Q: What does r2SCAN+rVV10 give for Cs4NiP2S8 (P-1)?
A: The E_f is -1.03 eV/atom.

Task: estimate the r2SCAN shifted to the HSE06 gap result for monoclinic O15 Pd5 Sr6 (C2).
Answer: n∞ 2.31, ε∞ 5.35, optical constant n at 589 nm 2.46, birefringence in the long-wavelength limit 0.247, birefringence value (Δn) at λ = 589 nm 0.301 and direct absorption onset at α = 1 μm⁻¹ 2.64 eV

Task: estimate the DFT (r2SCAN) result for monoclinic Ge1 La2 Pt6 (C2/m).
Answer: worst-axis ρ0λ 26.2 ×10⁻¹⁶ Ω m²

Task: estimate the DFT (r2SCAN) result for orthorhombic O2 Pd1 Ra1 (Cmcm).
Answer: E_f -1.72 eV/atom

Task: estimate the DFT (r2SCAN) result for SrCu8P4 (I4/m).
Answer: average Bader charge of Sr 1.50 e, average Bader charge of Cu 0.23 e and average Bader charge of P -0.84 e

Q: What does r2SCAN+rVV10 give for monoclinic Gd1 I6 Na3 (C2)?
A: The Gd atomic magnetic moment μ(Gd) is 7.01 μB.

Q: What does DFT (r2SCAN) give for hexagonal Ag6 Ba2 Zn3 (P6̄2m)?
A: The electron occupation of the 5p subshell per barium atom is 6.0, the mean energy of the filled barium 5p states measured from the Fermi level is -13.88 eV, the electron occupation of the 4d subshell per silver atom is 9.9, the mean energy of the filled silver 4d states measured from the Fermi level is -4.86 eV, the electron occupation of the 3d subshell per zinc atom is 10 and the mean energy of the filled zinc 3d states measured from the Fermi level is -7.55 eV.

Task: estimate the r2SCAN+SOC result for triclinic H29 I2 Na5 O24 (P1̄).
Answer: valence-band spin-splitting energy 0.00 meV, linear spin-splitting coefficient for holes 0.00 eV Å, spin splitting ΔCB 0.00 meV and conduction-band spin-splitting constant α 0.00 eV Å

Q: What does r2SCAN+U give for triclinic Ca2 Co1 O6 Rh1 (P1̄)?
A: The largest spin magnetic moment in an atom-centered sphere is 2.90 μB.

Q: What does DFT (r2SCAN) give for rhombohedral P1 Pt6 Si1 Sr2 (R3̄m)?
A: The N(EF) is 0.35 per eV per atom.

Task: estimate the DFT (r2SCAN) result for cubic Ir4 La1 Sr1 (F4̄3m).
Answer: unscreened Drude ħω_p 3.13 eV, lowest plasmon excitation energy 12.66 eV, localized surface plasmon resonance quality factor −ε1/ε2 at 633 nm 0.40, solar absorptivity of the opaque material 33 %, T_vis of a 10 nm film 18 % and interband ε2 averaged over 800–2500 nm 60

Q: What does DFT (r2SCAN) give for monoclinic Mo5 W2 (C2/m)?
A: The mean atoms-in-molecules (AIM) basin volume for W is 16.7 Å^3 and the mean atoms-in-molecules (AIM) basin volume for Mo is 15.3 Å^3.

Q: What does DFT (r2SCAN) give for monoclinic Au1 Ca8 Sn2 (C2/m)?
A: The average Bader charge of Ca is 1.18 e, the average Bader charge of Au is -3.76 e and the average Bader charge of Sn is -2.84 e.

Task: estimate the r2SCAN+U+rVV10 result for monoclinic Br4 Cs2 F2 W1 (C2/m).
Answer: Néel temperature 2.1 K, mean-field transition temperature TMF 7.7 K, Weiss temperature -7.7 K, magnon energy bandwidth 2.0 meV and spin-wave velocity vsw (maximum) 2.1 km s⁻¹

Q: What does r2SCAN+rVV10 give for triclinic C₄H₆ON₂S₂ (P1̄)?
A: The effective electron mass at 12° to the a* axis is 1.3 m₀, the electron effective mass at 8° from the b axis is 2.5 m₀ and the electron effective mass along a direction 23° from the reciprocal axis c* is 6.7 m₀.

Q: What does r2SCAN+U+rVV10 give for MoSCl3 (C2/c)?
A: The mean local plus induced spin moment per Mo atom is 2 μB.

Task: estimate the DFT (r2SCAN) result for trigonal Al1 Nb3 V8 (P3m1).
Answer: E_f -0.04 eV/atom

Task: estimate the DFT (r2SCAN) result for tetragonal Pt3 Ta2 Zn1 (P4/mmm).
Answer: spectral width of the hyperbolic regime 0.00 eV and interband ε2 averaged over 800–2500 nm 34

Task: estimate the DFT (r2SCAN) result for orthorhombic Pt1 Rh2 W1 (Ama2).
Answer: nearest-neighbour Rh–Pt distance 2.70 angstrom, dNN(Rh–Rh) 2.70 angstrom and nearest-neighbour W–Rh distance 2.70 angstrom

Q: What does hybrid DFT (HSE06) give for rhombohedral As2 Ge2 Sr1 (R3̄m)?
A: The computed lowest direct bandgap is 0.14 eV, the computed band gap with SOC is 0.09 eV and the computed minimum direct band gap with spin-orbit coupling is 0.12 eV.

Task: estimate the r2SCAN+rVV10 result for monoclinic C₃₆H₄₂Cr (C2).
Answer: Cr atomic magnetic moment μ(Cr) 1.93 μB

Q: What does r2SCAN+rVV10 give for monoclinic Am1 S3 Tl3 (P2₁/m)?
A: The E_f is -1.00 eV/atom.

Task: estimate the hybrid DFT (HSE06) result for monoclinic Ba2 Ir3 O8 (C2/m).
Answer: magnitude of the largest Ir magnetic moment within atomic spheres 0.43 μB and magnitude of the largest O magnetic moment within atomic spheres 0.14 μB

Q: What does DFT (r2SCAN) give for La2Ni4Ga3Ge (P-4m2)?
A: The worst-axis ρ0λ is 28.0 ×10⁻¹⁶ Ω m².